Simulation summary

Compound, Space group, System, Functional, Enthalpy relative to the fcc structure [meV/atom]
cubic Xe, Im-3m, P = 4 GPa, r2SCAN+D3(BJ), 26.67